Calculated properties

The reaction HCl(g) → Cl(surface) + 1/2 H2(g) on Ge(111)-Cl surface with 3.2 nm⁻² of additional adsorbed Cl on top of one Cl per top Ge atom (surface unit cell of 1.25 nm²) was studied in r2SCAN+rVV10 (remark: this method missed its lab check on metals; a rebuilt layer, which a real surface needn't reach), where its mean reaction energy between zero coverage and this coverage equals 0.18 eV.